Zn₂Si₂P₂SbAs in C2 / PBEsol (remark: doubtful) / electron effective mass m*: 0.22 m_0
Pb₅Sn₃ in P-43m / LDA (remark: without LO-TO splitting) / highest Γ-point phonon frequency: 152 cm⁻¹
CaN2 in I4/mmm / r2SCAN (remark: without LO-TO splitting) / highest Γ-point phonon frequency: 1587 cm⁻¹
Ga₂ZnPdLa in I-4m2 / PET-OMat-S (machine-learned potential) / formation energy from the elements: -0.65 eV/atom
B2 NiAl in Pm-3m, +2.25% shear strain between [001] and [110] / HSE06 (remark: without LO-TO splitting) / highest Γ-point phonon frequency: 307 cm⁻¹
Ga₂LiKS₄ in I-4 / PBEsol / elastic modulus C13: 26.51 GPa / elastic modulus C33: 28.44 GPa / elastic modulus C44: 18.87 GPa / VRH Poisson's ratio: 0.314 / polycrystalline longitudinal elastic wave velocity v_l: 4.204 km/s / speed of sound (shear waves, polycrystal): 2.190 km/s
Rb2Cu2TeSe in Amm2 / LDA / formation energy from the elements: -0.58 eV/atom
RhTi₂Si₂ in P4/mbm / optB88-vdW / formation energy from the elements: -0.81 eV/atom